Calculations on a Zn atom (bonded to 4 O; 2.55 Å from the defect) at interstitial H (charge -1; as a hydroxyl; nearest metals Zn at 2.5 Å, Ga at 2.6 Å, Zn at 2.6 Å, Ga at 2.8 Å and In at 2.8 Å) in amorphous InGaZnO4 (cooled at 270 K/ps) with r2SCAN meta-GGA (remark: not checked against measurements; a learned potential made the glass; it may ionize in a larger cell; metals trap two of the electrons, and in HSE06 such forms are almost never as stable as charge +1; without the cell's charged background, about 0.2 eV higher per unit of positive charge; with the core hole its sign may differ) yield an initial-state Zn 1s binding-energy shift (relative to its element's mean in the defect-free film) of 0.02 eV and an initial-state Zn 1s binding-energy shift (relative to the same atom without the defect) of 0.12 eV.

Calculations on the band of the bend of OH bonded to two Hf (the 2nd highest in wavenumber of 3 such; one mode per cell) at the reacting site after the step O-H* + SiMe3(NMe2) → O-SiMe3* + HNMe2 on (001) facet of monoclinic HfO₂ hydroxylated to 7.6 bridging OH sites per nm² (cell covering 1.1 square nanometres) with r2SCAN+rVV10 (remark: such values missed their lab check in r2SCAN+rVV10; the product may have lower forms) yield a harmonic wavenumber of 1124 cm-1 and a harmonic wavenumber with D in place of H of 811 cm-1.

With r2SCAN+rVV10, we obtain for GaN, layered hexagonal, buckling suppressed by constraint, B dopant on 8.33% of cation sites (epitaxial constraint: wurtzite-phase (0001), biaxial strain +1%, single quasirandom configuration, Ga₄₄B₄N₄₈) (remark: not checked against measurements) an energy relative to the wurtzite film of 449.2 meV per formula unit.

With r2SCAN-D4/SMD//B3LYP-D4, we obtain for the aqueous cleavage of the Si-N bond of Si(NH2)3-NHSiH3 (a cluster model of silicon nitride) by HF with H3PO4 (3 further explicit waters, etchant at 1 mol/L, its parts already together, associative path) (remark: this method missed its lab check; probably overstates the barrier, as another protonated group would leave first; ωB97M-V's Si-N barriers are far below those from measured etch rates) a Gibbs energy barrier at 25 °C (largest rise from the reactants or any minimum reached first, even off the path) of 94.9 kJ/mol and a log10 of the Eyring rate per bond in s⁻¹ (25 °C, 1 mol/L of preassociated etchant) of -3.8.

With RPBE on rescaled r2SCAN geometries, we obtain for a free-standing 0.95 nm diameter [100] nanowire of IrSi in Pnma (28 atoms per repeat, as Ir14Si14) (remark: this method missed its lab check on elements' work functions) a work function of 4.83 eV.

With binary-encounter-Bethe (BEB) theory on Hartree-Fock orbitals with an ωB97M-V threshold, we obtain for gaseous InH3(AsH3) (name: (arsine)trihydridoindium) (remark: not checked against measurements) a total electron-impact ionization cross section at 10 eV of 0.0343 Å², a total electron-impact ionization cross section at 12 eV of 0.891 Å², a total electron-impact ionization cross section at 15 eV of 2.33 Å², a total electron-impact ionization cross section at 20 eV of 4.99 Å², a total electron-impact ionization cross section at 30 eV of 8.11 Å² and a total electron-impact ionization cross section at 50 eV of 10.3 Å².

With RPBE//r2SCAN+rVV10, we obtain for the etch step H2O2(g) → H2O (near the surface, with no covalent bond to it) + O (on the site's own Si and its neighbour Ge), with the surface's Si-Ge (the named bond) parted (the first reaction of H2O2 near the Si-Ge dimer bond of (*Ge)(*GeH)(*Si)SiH) on Si₀.₅Ge₀.₅(100) 2×1 with a single H bonded to each dimer atom (reactant-state bonds at one Si centre: r(Si–H) = 1.49 Å, r(Si–Si) = 2.36 Å, r(Si–Ge) = 2.40/2.45 Å, cell area = 1.22 nm²) (remark: not checked against measurements; one random arrangement of the alloy) an adsorption energy before reaction (negative if bound) of 0.09 eV and a reaction energy (from the separated reactants to the product) of -3.95 eV.

With r2SCAN + Boltzmann transport with electron-phonon scattering, we obtain for B2 ScAl in Pm-3m (remark: this method missed its lab check) a phonon-limited resistivity at 295 K of 14.5 μΩ cm and an electron mean free path at 295 K, as ρλ over the phonon-limited resistivity of 13.6 nm.